DFT results

clean RuAl(110) surface, ordered monolayer of the phosphonic acid C7H9O3P (R-PO(OH)2 → RPO3H* + ½ H2, R = benzyl)
functional: optB88-vdW on rev-vdW-DF2 geometries
remark: not checked against measurements; r2SCAN+rVV10's magnetism here may be an artefact; a small difference, which magnifies errors
ΔE_rxn per additional molecule for a coverage change from 3.19 to 3.99 nm⁻² (exothermic if negative): -2.5 eV